The reaction Si-H* + BCl3 → Si-Cl* + BHCl2 on Si(100)-(2×1):H with one H per dimer atom (1.18 nm² cell) was studied in r2SCAN+rVV10 (remark: not checked against measurements), where its energy change of reaction from isolated reactants to adsorbed products equals -0.30 eV, its reaction energy including product desorption, relative to the separated reactants equals -0.21 eV and its desorption energy of the gaseous by-product equals 0.09 eV.
O(P) in zinc-blende GaP [F-43m] (net spin 0 μB at charge +1 and 1 μB at charge 0) was studied in r2SCAN (remark: this level is far from its measurements; such values missed their lab check), where its emission linewidth at 0 K for electron capture by the +1 charge state equals 0.13 eV and its emission bandwidth at 0 K for hole capture by a center of charge 0 equals 0.20 eV.
Within HISS + one-dimensional multiphonon theory with HSE06 coupling, interstitial H in wurtzite AlN [P63mc] (net spin 0 μB at charge +1 and 1 μB at charge 0, in a metastable form at charge +1) (remark: one charge is never the lowest (negative U); one vibration describes it poorly; from an extrapolated curve; other routes probably dominate; such values missed their lab check badly, and real capture can be far faster) is found to have an electron capture cross-section σ_n at room temperature via direct multiphonon emission, defect charge q = +1 before capture of 6.5e-14 cm².
Within PBEsol ΔSCF on r2SCAN+rVV10 geometries, a Cl atom (in C10H10ClHf; bonded to Hf, and to Ru of the surface) of reacted HfCp2Cl2 (split into C10H10ClHf (on Ru) and Cl (on Ru)) on bare Ru(0001) (coverage 0.99 per nm²) (remark: not checked against measurements; other products may be lower) is found to have a core-level Cl 2p3/2 binding-energy shift (relative to Cl bonded to Hf in gaseous HfCp2Cl2, after adding the adsorbate-free surface's work function) of -0.07 eV.
the gas-phase dissociative ionization e⁻ + SiHClBrI → SiHBrI + Cl⁺ + 2 e⁻ was studied in CCSD(T)//ωB97X-D3(BJ) (remark: not checked against measurements), where its thermochemical threshold at 0 K equals 17.43 eV.
A C atom (in C5MoO5; bonded to O and Mo, and to 3 W of the surface; C-O 1.39 Å, C-Mo 2.22 Å, C-surface W 2.12 to 2.23 Å) of the adsorbed product of the step Mo(CO)6 → Mo(CO)5* + CO* on bare W(110) (coverage 0.88 per nm²) was studied in r2SCAN ΔSCF on r2SCAN+rVV10 geometries (remark: its lab check passed, but had no case like this; the product may have lower forms), where its C 1s core-electron binding energy (CEBE) from E_F on a scale anchored to one measured line equals 284.17 eV.
V_O defect in amorphous In-Ga-Zn oxide, In/Ga/Zn = 2/3/1 (174-atom sample no. 6) was studied in HISS (remark: a learned potential made the glass; not checked against measurements; the highest saddle's energy is only estimated; a lower path may be missing), where its percolation threshold energy for long-range hopping above the most stable site, charge state +2 equals 1.73 eV.
Within ωB97M-V/SMD//B3LYP-D4, INT2 for Si–O cleavage by H₂SO₄ in the SiO₂ cluster model Si(OH)₂F-OSiH₃ in aqueous solution (3 further explicit waters, etchant at 1 mol/L, its parts already together, associative path; at this point: adduct) is found to have a Si-O Wiberg bond order (bond to the leaving group) of 0.37, a central Si atomic charge (IAO) of 1.94 e and an IAO atomic charge on the departing O atom of -0.83 e.
Within r2SCAN, Mg on In's site near the interface of amorphous HfO2 on amorphous In3GaZn2O8 (3.2 Å into the amorphous In3GaZn2O8 from interface 1) (remark: one site in one model; a metastable level in HSE06; the glass itself may hold the carrier; the same calculation in HSE06 missed its lab check) is found to have a +1/0 trap level above the valence band edge of amorphous In₃GaZn₂O₈ of 0.35 eV.
the gas-phase reaction InMe2Cl + H2O → InMeCl(OH) + CH4 was studied in ωB97M-V//PBE0-D3(BJ) (remark: not checked against measurements; the barrier from the reactants' complex may be much higher), where its Δ‡H (one step, 298 K, from separated reactants) equals 58.7 kJ mol⁻¹, its one-step Gibbs activation energy at 298 K and 1 bar with respect to the free reactants equals 100 kJ mol⁻¹, its one-step Gibbs activation energy at 500 K and 1 bar with respect to the free reactants equals 128 kJ mol⁻¹ and its one-step Gibbs activation energy at 700 K and 1 bar with respect to the free reactants equals 156 kJ mol⁻¹.
An O atom (bonded to Mo) of intact adsorbed MoOCl4 on HfO₂(-111) (monoclinic, hydroxylated, 2.3 terminal OH nm⁻² + 2.3 bridging OH nm⁻²) (coverage 0.76 per nm²) was studied in r2SCAN on r2SCAN+rVV10 geometries (remark: partly dissociated, with a bond stretched by over 18%; a bond of the surface opens; less sure, as electrons probably drifted into a level that the hole pulls down), where its Bader charge of O with the core hole (hole charge included) equals -0.51 e and its change in adsorbate Bader electron population from the ground state to the core-hole state (overestimates electron transfer) equals 0.33.
the aqueous cleavage of the Si-N bond of Si(CH2SiH3)(OH)2-NHSiH3 (a cluster model of SiCN) by OH⁻ (3 further explicit waters, etchant at 1 mol/L, associative path) was studied in ωB97M-V/SMD//B3LYP-D4 (remark: this method missed its lab check; the change with temperature is unreliable; ωB97M-V's Si-N barriers are far below those from measured etch rates), where its Δ‡G at 80 °C (greatest increase from the reactants or any preceding local minimum) equals 75.9 kJ mol⁻¹ and its base-10 logarithm of the per-bond Eyring rate in s⁻¹ at 80 °C and an etchant concentration of 1 mol L⁻¹ equals 1.6.
Within r2SCAN+rVV10, the etch step *GaF + HF(g) → *GaF-F + H (on 1 N) (HF splitting its H-F bond) on GaN(0001), with three F for every four top Ga atoms (at a site where one N atom starts bonded to Ga at 1.95, Ga at 1.95, Ga at 1.95, Ga at 1.97 Å, 1.05 nm² cell) (remark: the polar slab has an unscreened field) is found to have a Ga-F distance of the newly formed bond in the product of 1.78 angstrom.
Within r2SCAN+rVV10, a free-standing (01-12) film of 8 cation layers cut from α (corundum, R-3c) Al2O3 (indexed on a 4.8 × 4.8 × 13.0 Å cell, 2×2 cell, bare, doped with 1 Y for Al per 97 Å² cell, dopants in the second cation layer) (remark: not checked against measurements) is found to have an average effective coordination number of Y of 5.6, an average length of the bonds formed by yttrium of 2.183 angstrom, an average net Bader charge per Y atom of 2.17 e and an average change in the vectors between bonded atoms far from any dopant of 0.01 angstrom.
Within r2SCAN, an In atom (neighbours O at 2.09, 2.18, 2.20, 2.22 and 2.23 Å; nearest metal Ga at 3.26 Å; 2.3 Å from the defect) at an O vacancy (charge +1; the missing O was bonded to 2 In and 1 Ga; nearest metals Ga at 1.9 Å, In at 2.2 Å, In at 2.3 Å, Zn at 2.9 Å and In at 3.7 Å) in amorphous phase of In-Ga-Zn-O with 1:2:1 cation stoichiometry (remark: not checked against measurements; a learned potential made the glass; this method's Ga and In couplings were 30 to 70% too small in two measured radicals; the isotropic part lacks core polarization; this form is never the stable one in HSE06) is found to have an A_iso(¹¹⁵In) of 188 MHz, a ¹¹⁵In hyperfine coupling tensor principal component (smallest in magnitude) of 178 MHz, a ¹¹⁵In HFCC (intermediate-magnitude principal component) of 178 MHz and a principal hyperfine parameter A_ii of ¹¹⁵In (largest in magnitude) of 208 MHz.
Within rev-vdW-DF2, RhCp(CO)2 adsorbed on Rh(111) precovered with 5.1 O per nm² (1.57 nm² cell) (remark: this method missed its lab check on clean surfaces; it may split as it lands) is found to have a coverage-induced change in adsorption energy from the clean surface (positive if weaker) of 0.44 eV.
The reaction Si(nBu)(OH)3 → C4H11O3Si* + H* (by O-H scission; Si(nBu)(OH)3 = butyltrihydroxysilane) on amorphous Al2O3 with 7.2 OH per nm² (1.11 nm² cell, gas at 10 Pa) was studied in transition-state theory on ωB97M-V//r2SCAN+rVV10 (remark: r2SCAN+rVV10 missed its lab check on sticking probabilities; crowded by its periodic images; one patch of a glass that a learned potential made; the slab has a lower form), where its log10[k(250 °C)/s⁻¹] for the adsorbed precursor state reacting equals 7.9.
Within B2GP-PLYP-D3(BJ)//ωB97X-D3(BJ), gaseous ZnS (name: zinc monosulfide) is found to have an electron affinity E(optimized neutral) − E(optimized anion) of 2.28 eV.
CH₃CH₂CH₂CH₂* → CH₃CH₂CH₂CH* + H* on the Si-terminated tetragonal WSi₂(112) surface was studied in rev-vdW-DF2 (remark: the barrier may be too low, as DFT didn't follow the whole path), where its length of the breaking C-H bond in the transition state equals 1.76 angstrom, its imaginary frequency of the transition state (magnitude, rigid slab) equals 705 cm-1, its Q_ads^TS (Bader, net) equals -1.08 e and its ZPE correction to the forward barrier equals -0.17 eV.
Within HSE06, Pt(Si) in β-Si₃N₄ (charge -3, spin 1/2, about C1 symmetry, nucleus: N with 2 Si at 1.64 to 1.67 Å and 1 Pt at 2.00 Å, 2.0 Å from the atom with the most spin) is found to have an isotropic hyperfine parameter A_iso of ¹⁴N of 2.78 MHz, a ¹⁴N anisotropic hyperfine constant b (A∥ = a + 2b) of 1.71 MHz, an e²Qq/h (¹⁴N) of -1.89 MHz, an EFG asymmetry parameter η of 0.39, an atomic spin population (Voronoi partitioning) of 0.033 electrons and a N_s↑ − N_s↓ in the atom's PAW sphere of 0.001 electrons.
the gas-phase dissociative ionization e⁻ + Ir(acac)(C2H4) → Ir(acac)⁺ + C2H4 + 2 e⁻ (acac: acetylacetonato) was studied in PBE0-D3(BJ)//ωB97X-D3(BJ) (remark: not checked against measurements), where its thermochemical threshold at 0 K equals 9.37 eV.
Ti(N(CH3)2)2(CH3)Cl adsorbed on Al-terminated Al3Ti(110) was studied in rev-vdW-DF2, where its net atoms-in-molecules (AIM) charge of the adsorbate equals -1.70 e, its adsorbate-induced work function change, one adsorbate per 1.4 nm² equals -0.59 eV and its highest harmonic wavenumber of the adsorbate equals 3043 cm-1.
TiAl3-type HfGa₃ was studied in RPBE (remark: not checked against measurements), where its square of the intraband plasma energy along the a axis equals 29.4 eV² and its squared Drude plasma frequency (ħω_p)² along c equals 23.9 eV².
CH₃-covered Si-terminated ZrSi₂(021) (c < a < b setting) (0.92 nm² cell) was studied in optB88-vdW//rev-vdW-DF2 (remark: not checked against measurements; the surface itself rearranges), where its average binding energy per adsorbate at 8.7 per nm², with negative meaning bound equals -2.14 eV.
Within harmonic transition-state theory on RPBE//rev-vdW-DF2, acac(ads) + CH₃CH₂OH(ads) → Hacac(ads) + CH₃CH₂O(ads) on Ir(111) (Hacac: acetylacetone (enol), acac: acetylacetonate) (remark: the saddle is only one stage's, and another may be higher; DFT didn't follow the whole path) is found to have a log10 of the site-normalized forward rate constant in s⁻¹ at unit coverages, 200 °C of 7.8, a log10 of the site-normalized forward rate constant in s⁻¹ at unit coverages, 300 °C of 8.7 and a log10 of the site-normalized forward rate constant in s⁻¹ at unit coverages, 400 °C of 9.4.
Within transition-state theory on ωB97M-V//r2SCAN+rVV10, (1-ethyl-1,4-cyclohexadiene)(ethylbenzene)ruthenium adsorbed on a full inhibitor layer of (dimethylamino)trimethylsilane (bound by SiMe3(NMe2) + H* → SiC3H9* + C2H7N; 0.7 per nm²) on methylated a-SiO₂ (SiOCH model) with 2.8 Si-CH₃ and 1.4 OH per nm² (1.45 nm² cell) (remark: not checked against measurements; crowded by its periodic images; one patch of a glass that a learned potential made; the slab may have a lower form; with estimated vibrations) is found to have a molecular desorption activation energy from the local Arrhenius slope at 250 °C of 0.79 eV, a log10 of the molecular desorption rate constant in s⁻¹ at 150 °C of 9.6, a log10 of the molecular desorption rate constant in s⁻¹ at 250 °C of 11.5 and a log10 of the molecular desorption rate constant in s⁻¹ at 350 °C of 12.7.
An In atom (bonded to 6 O at 2.10 to 2.52 Å) in In₂O₃ with an amorphous structure (defect-free, quenched sample 1) was studied in r2SCAN (remark: such values missed their lab check, which had only other elements; a learned potential made the glass), where its ¹¹⁵In quadrupolar coupling constant C_Q equals 271 MHz and its EFG asymmetry parameter η equals 0.16.
the aqueous SiHF₂-H + H2O reaction (Si-H cleavage) (3 further explicit waters, in pure water, an alternative to the lowest path found, associative path) was studied in LC-ωPBE-D3(BJ)/SMD//B3LYP-D4 (remark: this method missed its lab check; rough, as a constrained structure stands in for a saddle), where its Δ‡G at 25 °C (greatest increase from the reactants or any preceding local minimum) equals 66.7 kJ mol⁻¹.
Within LDA, an α-In2Se3-type monolayer of Ga2Se3 (at +1% biaxial strain, uniform polarization reversal at fixed lattice) (remark: not checked against measurements) is found to have a switching barrier of 80.83 meV per 5-atom cell.
the aqueous cleavage of the Ge-H bond of GeH(GeH3)2-H (a cluster model of germanium) by HF (no further explicit waters, etchant at 1 mol/L, direct path with no adduct) was studied in ωB97M-V/SMD//B3LYP-D4 (remark: this method missed its lab check; ωB97M-V's barriers for Ge and SiGe are far above those from measured etch rates), where its gas-phase electronic component of the free-energy barrier at 25 °C equals 174.0 kJ mol⁻¹, its continuum solvation term of the activation Gibbs energy ΔG‡ at 25 °C equals -33.9 kJ mol⁻¹, its ΔZPE term of the free-energy barrier ΔG‡ at 25 °C equals -0.2 kJ mol⁻¹, its thermal enthalpy component of the free energy barrier at 25 °C equals -1.1 kJ mol⁻¹ and its −TΔS contribution to ΔG‡ at 25 °C equals 30.4 kJ mol⁻¹.
Within one-shot HSE06 on r2SCAN+rVV10 orbitals and geometries, a slab model of the monoclinic ZrO₂ (-111) surface (P21/c, free-standing, 6 cation layers) (bare, doped with 1 Al for Zr and 1 interstitial H per 44 Å² cell, dopants in the second cation layer) (remark: not checked against measurements) is found to have a reaction energy for Al doping that consumes corundum and H₂O and yields monoclinic ZrO₂ of 0.992 eV per Al.
Within rev-vdW-DF2, the nitrogen adatom on γ-phase TiAl(110) with Al as the outermost layer is found to have a net atoms-in-molecules (AIM) charge of the adsorbate of -2.01 e, an adsorbate-induced work function change, one adsorbate per 1.37 nm² of -0.05 eV and a highest harmonic wavenumber of the adsorbate of 525 cm-1.